At the r2SCAN meta-GGA level, Zr2Ti2AsSb [I4mm, No. 107] shows a near-Fermi-level density of states (DOS, window half-width ≈ 0.2 eV) of 0.559 states/eV per atom.

According to PET-OMat-S (machine-learned potential), WRuAl2 [P4/mmm, No. 123] has a lowest zone-center optical phonon frequency (negative if imaginary) of -93.60 cm⁻¹.

According to DFT (PBEsol), Cd3Mn3S2Se4 [P-3m1, No. 164] (remark: not the ground state) has a cell volume per atom of 19.5 Å3/atom.

According to BLYP, Na2Bi2O2SSe [P4mm, No. 99] (under uniaxial strain of +0.75% in the [001] direction) has a calculated direct band gap of 1.162 eV.

At the DFT-LDA level, Sr3Al2P4 [C2/c] shows a calculated bandgap energy of 1.20 eV.

At the DFT-LDA level, MgCu2SiS4 [Pmn21] (+1% biaxial strain in the (001) plane) shows an E_strain of 1.652 meV atom⁻¹ and a direction-averaged in-plane stress σ_ip (positive for tension) of 1.476 GPa.

According to SevenNet-0+D3(BJ) (machine-learned potential), Zn2SeCl2 [P-3m1, No. 164] has a bulk modulus K of 34 GPa.

At the HISS level, RuCo3 [R-3m, No. 166] shows a net spin moment of 1.76 μ_B/atom.